DFT results

anatase O$_2$Ti, Bi at the Ti position, charge 0, spin 1/2, about D2d symmetry, nucleus: Ti with 6 O at 1.88 to 1.99 Å, 6.19 Å from the atom with the most spin, mean of 4 alike
functional: HSE
remark: this charge is never the stable one
A$_{iso}$(⁴⁷Ti): -1.82 MHz
A$_{dip}$(⁴⁷Ti) (A∥ = A$_{iso}$ + 2A_dip): -0.18 MHz
C$_Q$(⁴⁷Ti): -10.5 MHz
asymmetry parameter of the electric-field-gradient (EFG) tensor: 0.41
integrated spin magnetization in the atom's Voronoi volume: 0.002 electrons
atomic p spin population ρ$_p$ (PAW sphere): 0.001 electrons